At the r2SCAN+rVV10 level, the ligand transfer F* + Zn(C2H5)2 → C2H5* + ZnF(C2H5), which hands C2H5 to a top Al atom (originally bonded to 2 O and 2 F) on fluorinated α-phase Al2O3(0001) with 10.2 F per square nanometre (1.37 nm² slab cell) (remark: the starting site has a lower form) shows a new carbon–aluminum bond length in the product of 1.92 Å.